First-principles data

ZrCl$_{4}$ + (CH$_{3}$)$_{3}$CNH$_{2}$ → Zr((CH$_{3}$)$_{3}$CNH)Cl$_{3}$ + HCl (protonolysis, gas phase) was studied in ωB97X-D3(BJ), where its Zr-N bond length in the first product (bond formed by the reaction) equals 1.98 angstrom, its Zr–N Mayer bond order in the first product (new bond) equals 1.13, its Hirshfeld charge of Zr in the first product equals 0.63 e, its r_H–Cl (new bond in product 2) equals 1.28 angstrom and its MBO(H–Cl) for the new bond in the second product equals 0.99.

Within B3LYP-D4/C-PCM, the intermediate in the aqueous cleavage of the Zr-N bond of ZrF3-NH2 (a cluster model of the oxidised surface of a nitride of Zr) by F⁻ (3 further explicit waters, etchant at 1 mol/L, a path on which the metal first binds the new group; at this point: with the bond whole and a new group other than water on the metal) is found to have a Zr–N(leaving group) distance of 2.411 angstrom, a length of the new Zr-O bond of 1.967 angstrom and an angle between the newly bound group and the leaving group at the reaction center of 178 degrees.